Simulation summary

[MACE-MPA-0 (machine-learned potential)] NaLiTa2O6 (R3): volume = 12.5 Å³/atom
[GGA-PBEsol] Mg₂ZnO₃ (P3̄m1), under biaxial strain of +2.4% in the (0001) plane, other dimensions fixed: energy relative to the unstrained cell = 13.31 meV/atom, mean in-plane stress, positive in tension = 8.902 GPa
[RPBE] Hf2Zr3O10 (R-3m): calculated band gap = 3.47 eV
[PET-OMat-S (machine-learned potential)] LaNiAl (P-62m): volume = 20.3 Å³/atom
[GGA-PBE] WIr₃O₈ (R3̄) (remark: doubtful: it includes the strain energy of another functional's geometry): energy of formation = -1.01 eV/atom
[DFT-LDA] cubic perovskite silver tantalate: calculated band gap = 1.66 eV
[GGA-PBE] Li2IrFeO4 (R-3m), at 3 GPa (remark: doubtful: the run may have ended in a false, metastable or unconverged electronic or spin state): net moment = 0.26 μB/atom
[revTPSS] SnCd₄STe₄ (R3m) (remark: doubtful: it includes the strain energy of another functional's geometry): energy of formation = -0.31 eV/atom
[GGA-PBEsol] MoGeSi (I4mm), (001) biaxial strain, ε = -0.75%: volume = 13.9 Å³/atom
[GGA-PBEsol] Fe₅NiSnGe (Amm2): density of states within about 0.2 eV of the Fermi level = 0.699 states/eV per atom, spin polarisation near the Fermi level = -17.64 %, largest spin moment on one atom = 2.306 μB
[LDA (VWN)] AuNiB (Pmn2₁): calculated band gap = 0.00 eV
[GGA-PBEsol] PtH4 (I41md), -2% biaxial strain in the (001) plane: lattice constant a = 5.164 Å, lattice constant c = 5.761 Å, density = 8.607 g/cm³, mean distance to the nearest neighbour = 1.612 Å, shortest distance from Pt to its first shell of neighbours = 1.562 Å, longest distance from Pt to its first shell of neighbours = 1.841 Å